Calculated properties

DFT-r2SCAN gives interstitial B in CoSi (space group P213) (most stable site, B next to 3 Si and 4 Co, B taken from B2H6 with release of H2) (remark: not checked against measurements) a heat of solution without zero-point correction of 3.08 eV and a ZPE-corrected solution energy of 2.77 eV.

DFT-HSE06 predicts that a defect pair of zinc substituting for aluminum and carbon substituting for oxygen (ZnAl–CO) in α-Al2O3 (space group R-3c) (charge 0, spin 1/2, about C1 symmetry, nucleus: Al with 5 O at 1.85 to 1.99 Å and 1 C at 2.04 Å, 2.04 Å from the atom with the most spin) (remark: this charge is never the stable one; the isotropic part lacks core polarization) has an aluminum-27 A-tensor principal value closest to zero of 40.9 MHz, an intermediate-magnitude principal component of A(²⁷Al) of 41.6 MHz and a principal ²⁷Al hyperfine coupling of largest magnitude of 62.6 MHz.